Calculated properties

LaBiGa2O6 in R3 / DFT (PBEsol) / elastic stiffness c13 81.34 GPa / elastic stiffness c33 232.9 GPa / elastic stiffness c44 69.55 GPa / Poisson's ratio (Voigt–Reuss–Hill average) 0.292 / polycrystalline P-wave velocity 5.526 km s⁻¹ / S-wave velocity of the polycrystalline material 2.993 km s⁻¹
LiPt2Au9 in P-3m1 / HISS / calculated band-gap energy 0.00 eV
VInSbF6 in P3, -1% equibiaxial strain in (0001) / r²SCAN+rVV10 / frequency of the lowest Γ-point optical mode (negative values denote imaginary frequencies) 78.07 cm^-1
SrScInSnO6 in R3 / DFT (r2SCAN) / CBM effective mass 0.35 m_e
Sr2Mg2Ag4Al3In in Cm / DFT (PBEsol) / average DOS within approximately ±0.4 eV of the Fermi level 0.415 states/eV per atom / arithmetic mean of the Voigt and Reuss shear moduli 28.85 GPa / E_VRH 73.67 GPa / highest zone-center phonon frequency of the computed cell 282.9 cm^-1 / energy of mixing ΔE_mix (reference states: SrMgAg2In2 and SrMgAg2Al2, both in space group P-3m1) 2.428 meV atom⁻¹ / Poisson's ratio (Voigt–Reuss–Hill average) 0.277
CaSnZnSb2 in Cmc21 / DFT (PBEsol) / average DOS within approximately ±0.2 eV of the Fermi level 0.200 states/eV per atom
NaAlS2 in P-4m2 / DFT (LDA) / elastic stiffness c11 99.80 GPa / elastic stiffness c12 12.12 GPa / elastic stiffness c13 35.24 GPa / elastic stiffness c33 88.28 GPa / elastic stiffness c44 -3.81 GPa
K2SrMgBi2 in P-4m2 / DFT (r2SCAN) / frequency of the lowest Γ-point optical mode (negative values denote imaginary frequencies) 46.12 cm^-1
Cs4Au4Se2TeS in Imm2 / HISS / CBM effective mass 0.41 m_e
ScTi2N3 in P-3m1 / DFT (PBEsol) / calculated band-gap energy 0.00 eV
Y2MoWO8 in C2 / DFT (r2SCAN) / average DOS within approximately ±0.4 eV of the Fermi level 0.223 states/eV per atom / highest zone-center phonon frequency of the computed cell 825.8 cm^-1
Ta2Ru in Fmmm / DFT (r2SCAN) / atomic volume 16.5 A^3/atom
TaW2Si6 in C222 / DFT (PBEsol) (remark: without LO-TO splitting) / top zone-centre optical mode 432 cm^-1
Ba3Sn2S7 in I4/mmm / optB88-vdW / ΔEf -1.40 eV atom⁻¹
Fe2As2O7 in C2/m / PET-OMat-S (machine-learned potential) (remark: doubtful: it relaxed to a cell whose proportions differ from the given one's by over 8%) / frequency of the lowest Γ-point optical mode (negative values denote imaginary frequencies) -98.41 cm^-1
Ga3AlB3N7 in R3m / DFT (r2SCAN) / hole conductivity effective mass (directional harmonic mean) 0.662 m_e
PtNiSi in P4/nmm / PBEsol+DMFT / long-time d-shell moment in the paramagnet (maximum over sites) 0.000 μB / instantaneous d-shell moment (maximum over sites) 0.948 μB / QP mass enhancement 1.084
Mg2AuAg in P4/mmm / OFR2 / atomic volume 17.3 A^3/atom
Rb4Na2PAs in P-6m2, at the lattice parameters of K4Na2PAs / hybrid DFT (HSE06) / calculated smallest valence-to-conduction band gap at the same k-point 0.989 eV
Ba2Ta2O7 in Imma / DFT (PBEsol) (remark: without LO-TO splitting) / top zone-centre optical mode 839 cm^-1
Al3BN2P2 in Cm / DFT (r2SCAN) / ΔEf -0.80 eV atom⁻¹
K2YO6Br in Fm-3m / r²SCAN+D3(BJ)-ATM / frequency of the lowest Γ-point optical mode (negative values denote imaginary frequencies) 136.4 cm^-1 / ⟨ε∞⟩ 3.814 / n_avg (long-wavelength limit, mean over directions) 1.953 / birefringence n∥ − n⊥ relative to the optic axis 0.000
Al3InS4Se2 in Cm / SevenNet-0 (machine-learned potential) / frequency of the lowest Γ-point optical mode (negative values denote imaginary frequencies) 45.00 cm^-1
Ag2Cu2Sn in I4mm / hybrid DFT (HSE06) / atomic volume 16.9 A^3/atom